First-principles data

- barium lanthanum copper sulfide (Ba2LaCu5S6) (C2/m), at 300 K: r2SCAN cubic-to-harmonic force ratio in percent at classical thermal displacements 23, four-phonon scattering as a percentage of all scattering of heat-carrying phonons 11, percentage contribution of tunneling to thermal conductivity 16
- Zn2Ge2AsP3 (C2): r2SCAN (remark: without LO-TO splitting) highest Γ-point phonon frequency 383 cm⁻¹
- Ag2CdSnSe3S (Cm), mobile electrons: HSE06 + spin-orbit coupling maximum S²σ/τ at 300 K 1.3 ×10¹⁰ W/(m K² s), maximum S²σ/τ at 600 K 3.6 ×10¹⁰ W/(m K² s), maximum S²σ/τ at 900 K 6.4 ×10¹⁰ W/(m K² s)
- NiGa2Cl8 (C2/c), at 300 K: r2SCAN+U+rVV10 phonon frequency at 50% of cumulative κ_lat (grain size 100 nm) 35 cm⁻¹, phonon frequency at 90% of cumulative κ_lat (grain size 100 nm) 117 cm⁻¹
- Mn-Fe-Sn compound MnFe2Sn3 (Cmmm): r2SCAN square root of the a-axis mean-square displacement of Sn at 298 K 0.083 Å, rms displacement of Sn along the b axis at 298 K 0.084 Å, √⟨u_c²⟩ of Sn at 298 K 0.089 Å
- PbFCl-type CaHCl (P4/nmm), at 600 K: r2SCAN phonon thermal conductivity in the a direction inside one 100 nm grain 2.6 W/m·K, lattice thermal conductivity along the b axis within a single 100 nm grain 2.6 W/m·K, grain-interior phonon thermal conductivity parallel to c at 100 nm grain size 1.5 W/m·K
- LiSr3TaO6 (R-3c): r2SCAN strongest IR peak position 550 cm⁻¹, intensity of the strongest IR band 1802 km/mol, IR intensity summed over all modes 9229 km/mol, frequency of the highest polar LO mode 677 cm⁻¹
- C10H26O6P2Sn (P-1): r2SCAN+rVV10 calculated smallest direct band-gap energy Eg,dir 5.96 eV, calculated Eg (with SOC) 5.92 eV